Simulation summary

Within harmonic transition-state theory on RPBE//rev-vdW-DF2, the reaction HI* → H* + I* on Al/Ni-terminated NiAl(110) precovered with 4.3 I per nm² (cell cross-section 0.94 nm^2) (remark: the reactant is unbound in this method, so this means little) is found to have a log10(kf/s⁻¹) at 200 °C of 9.9, a log10(kf/s⁻¹) at 300 °C of 10.3 and a log10(kf/s⁻¹) at 400 °C of 10.5.